{"compound": "cubic OsAl", "space_group": "Pm-3m, #221", "system": "vacancy-mediated migration of gallium, on Al's site, paired with a vacancy of Al", "method": "r2SCAN", "remark": "in the lowest pair an atom of Os has filled the Al vacancy and left its own site empty", "Bader charge of Ga (in the lowest state) [e]": 0.54, "magnetic moment of Ga (in the lowest state) [μB]": 0, "relaxation volume (in the lowest state) [Å³]": -0.6, "shortest Ga-Os distance (in the lowest state) [Å]": 2.58, "shortest Ga-Al distance (in the lowest state) [Å]": 2.94}
{"compound": "wurtzite GaN", "space_group": "P63mc", "system": "Ag on Ga's site, charge -2, atom: Ga with 4 N at 1.86 to 1.97 Å, 3.2 Å from the defect", "method": "r2SCAN", "Bader charge of Ga (ground state) [e]": 1.62, "change in the Bader charge of Ga (from the perfect crystal) [e]": 0.01}
{"compound": "ZB gallium arsenide", "system": "complex formed by gallium-site tin and arsenic-site sulfur, charge 0", "method": "r2SCAN", "Bader charge of Ga (mean over 3 atoms 2.7 Å from the defect's centre) [e]": 0.77, "Bader charge of As (mean over 3 atoms 3.8 Å from the defect's centre) [e]": -0.70, "Bader charge of As (mean over 2 atoms 4.0 Å from the defect's centre) [e]": -0.67, "Bader charge of As (mean over 3 atoms 4.4 Å from the defect's centre) [e]": -0.64, "Bader charge of Ga (mean over 2 atoms 5.0 Å from the defect's centre) [e]": 0.67, "Bader charge of Ga (one atom 5.1 Å from the defect's centre) [e]": 0.67}
{"compound": "amorphous Ru37Ta37N26 with one Ta atom replaced by Ga", "system": "mean over sites", "method": "r2SCAN", "remark": "a learned potential made the glass", "Bader charge of Ga [e]": 0.52, "Bader volume of Ga [Å³]": 12.7, "magnetic moment of Ga [μB]": 0, "distance from Ga to its nearest atom [Å]": 2.18}